HSE predicts that rhombohedral GaZnRu2Sc4(11-20) in R-3m, rhombohedral (11.4 Å slab) has a mean density of states in a window of roughly ±0.2 eV centred on EF of 0.528 states/eV per atom.
mTASK gives tetragonal Ga2In2Ca in I4/mmm, tetragonal a mean density of states in a window of roughly ±0.2 eV centred on EF of 0.190 states/eV per atom.
HISS gives the (10-10) surface of Ru3Ir in P63/mmc (9.3 Å film) (remark: doubtful) a mean density of states in a window of roughly ±0.2 eV centred on EF of 0.791 states/eV per atom.
r²SCAN predicts that rhombohedral GST124(10-11) in R-3m, rhombohedral (3.7 Å slab) has a mean density of states in a window of roughly ±0.2 eV centred on EF of 0.505 states/eV per atom.
r²SCAN gives tetragonal BiZnBaSb(1 0 0) in I4/mmm, tetragonal (11.3 Å slab) a mean density of states in a window of roughly ±0.2 eV centred on EF of 0.404 states/eV per atom.
r²SCAN gives tetragonal SnCuAg(1 0 0) in I4/mmm, tetragonal (4.1 Å slab) (remark: doubtful: the cells may differ in a second way, such as a distortion that only some of them made, so their differences needn't come from the stated change) a mean density of states in a window of roughly ±0.2 eV centred on EF of 0.482 states/eV per atom.
GGA-PBEsol predicts that a (100) film of AgNiO2 (about 10 Å thick (on the ordered crystal's own axes), with S for the outermost O) has a mean density of states in a window of roughly ±0.2 eV centred on EF of 0.538 states/eV per atom, a DOS spin polarization near EF of -36.95 % and a max. atomic spin moment ms of 0.409 μ_B.
r²SCAN gives hexagonal Hf6GeAs2 in P-62m, hexagonal a mean density of states in a window of roughly ±0.2 eV centred on EF of 0.319 states/eV per atom.
HSE predicts that the (10-10) surface of YAlSi in P-62m (12.1 Å film) has a mean density of states in a window of roughly ±0.2 eV centred on EF of 0.487 states/eV per atom.
DFT-LDA predicts that rhombohedral Sn4NiPd2(11-20) in R-3m, rhombohedral (10.5 Å slab) has a mean density of states in a window of roughly ±0.2 eV centred on EF of 0.517 states/eV per atom.
MS-PBEl predicts that orthorhombic PtMo2Ti3(0 1 0) in Cmmm, orthorhombic (19.9 Å slab) has a mean density of states in a window of roughly ±0.2 eV centred on EF of 0.975 states/eV per atom.
DFT-LDA gives tetragonal NiRuLaAs2 in P4/nmm, tetragonal a mean density of states in a window of roughly ±0.2 eV centred on EF of 0.603 states/eV per atom.
GGA-PBEsol gives the (10-10) surface of MgLaAu4Zn2 in R-3m (5.1 Å film) a mean density of states in a window of roughly ±0.2 eV centred on EF of 0.565 states/eV per atom.
GGA-PBEsol predicts that hexagonal AlInPt2Mg4(11-20) in P-6m2, hexagonal (6.7 Å slab) has a mean density of states in a window of roughly ±0.2 eV centred on EF of 0.521 states/eV per atom.
HSE predicts that orthorhombic AlPd2(1 0 0) in Pnma, orthorhombic (5.4 Å slab) has a mean density of states in a window of roughly ±0.2 eV centred on EF of 0.396 states/eV per atom.
HSEsol predicts that orthorhombic MoTi(0 1 0) in Pmmn, orthorhombic (14.1 Å slab) has a mean density of states in a window of roughly ±0.2 eV centred on EF of 0.795 states/eV per atom.
HSE predicts that trigonal Ru3Nb2Ti(11-20) in P-3m1, trigonal (6.6 Å slab) has a mean density of states in a window of roughly ±0.2 eV centred on EF of 0.547 states/eV per atom.
GGA-PBEsol predicts that a (0001)-oriented film of Hg3Eu (with a thickness of about 8 Å) (remark: not the ground state; doubtful) has a mean density of states in a window of roughly ±0.2 eV centred on EF of 1.051 states/eV per atom.
r2SCAN+SOC gives tetragonal SnGaAu2La(1 0 0) in P4/nmm, tetragonal (6.8 Å slab) a mean density of states in a window of roughly ±0.2 eV centred on EF of 0.641 states/eV per atom.
HSE gives rhombohedral AlPd6La2 in R-3m, rhombohedral a mean density of states in a window of roughly ±0.2 eV centred on EF of 0.254 states/eV per atom.
r²SCAN gives the (0001) surface of Ca2Pd6Sn in P-3m1 (11.9 Å film) a mean density of states in a window of roughly ±0.2 eV centred on EF of 0.253 states/eV per atom.
SCAN+rVV10 gives Y4SnTe4 in C2/m a mean density of states in a window of roughly ±0.2 eV centred on EF of 0.082 states/eV per atom.
GGA-PBEsol predicts that a (010)-oriented film of SnCuAuAg (thickness t ≈ 9 Å (ordered-cell indices), Ni substitution at the outermost Ag sites) has a mean density of states in a window of roughly ±0.2 eV centred on EF of 0.466 states/eV per atom.
GGA-PBEsol gives the (110) surface of MnRhPtAl in F-43m (4.3 Å film) a mean density of states in a window of roughly ±0.2 eV centred on EF of 0.439 states/eV per atom, a DOS spin polarization near EF of 16.62 % and a max. atomic spin moment ms of 3.839 μ_B.
r²SCAN gives tetragonal PdPt4Ru(1 1 0) in P4/mmm, tetragonal (3.9 Å slab) (remark: doubtful) a mean density of states in a window of roughly ±0.2 eV centred on EF of 1.292 states/eV per atom.
HSE predicts that tetragonal ZnIr2V(1 1 0) in P4/mmm, tetragonal (3.9 Å slab) has a mean density of states in a window of roughly ±0.2 eV centred on EF of 0.581 states/eV per atom.
r²SCAN gives rutile vanadium dioxide(1 0 1) (9.5 Å slab) a mean density of states in a window of roughly ±0.2 eV centred on EF of 0.271 states/eV per atom, a DOS spin polarization near EF of 100 % and a max. atomic spin moment ms of 1.291 μ_B.
DFT-LDA predicts that tetragonal ZnNi4 in I4/m, tetragonal has a mean density of states in a window of roughly ±0.2 eV centred on EF of 1.348 states/eV per atom, a DOS spin polarization near EF of -48.78 % and a max. atomic spin moment ms of 0.278 μ_B.
r2SCAN+rVV10 gives orthorhombic GaPd2Sr2(1 0 0) in Immm, orthorhombic (8.6 Å slab) a mean density of states in a window of roughly ±0.2 eV centred on EF of 0.618 states/eV per atom.
vdW-DF3-opt1 gives the (0001) surface of TaZn3 in P63/mmc (20.0 Å film) (remark: doubtful) a mean density of states in a window of roughly ±0.2 eV centred on EF of 0.541 states/eV per atom.
DFT-LDA gives orthorhombic Al5Pd6(0 0 1) in Immm, orthorhombic (19.3 Å slab) a mean density of states in a window of roughly ±0.2 eV centred on EF of 0.395 states/eV per atom.
HSE gives tetragonal Cu4NiIr in P4/mmm, tetragonal a mean density of states in a window of roughly ±0.2 eV centred on EF of 0.518 states/eV per atom.